| crystal | space group | system | functional | remark | frequency of the lowest Γ-point optical mode (negative values denote imaginary frequencies) [cm-1] |
|---|---|---|---|---|---|
| CaSO4 | F-43m, No. 216 | uniaxial strain ∥ [001]: +0.5% | GGA-PBEsol | doubtful: differences from other cells or methods may come from unequal k-meshes, smearings or other settings | -32.08 |